half-Heusler HfRhSb [F-43m] / r2SCAN / magnetization M 0.00 μB/atom
trigonal Li4ThTe4 [P-3m1] / r2SCAN+D4 / magnetization M 0.00 μB/atom
trigonal Li2CaO2 [P-3m1] / r2SCAN / magnetization M 0.00 μB/atom
orthorhombic CoRu [Pmma] / r2SCAN / magnetization M 0.00 μB/atom
rhombohedral Ba4CrHfMo2O12 [R-3m] / r2SCAN / magnetization M 0.00 μB/atom
trigonal CaSi2B2O8 [P-3] / r2SCAN / magnetization M 0.00 μB/atom
tetragonal Fe6GeSi [P4/mmm] / r2SCAN / magnetization M 1.78 μB/atom
orthorhombic Ba3Pt4As4 [Immm] / r2SCAN / magnetization M 0.00 μB/atom
rhombohedral LaAgOTe [R-3m] / r2SCAN / magnetization M 0.00 μB/atom
orthorhombic Ta4CoSi [Cmme] / r2SCAN / magnetization M 0.00 μB/atom
tetragonal LiPd2Ga [I4/mmm] / r2SCAN / magnetization M 0.00 μB/atom
tetragonal Rb4K2O [I4/mmm] / r2SCAN / magnetization M 0.00 μB/atom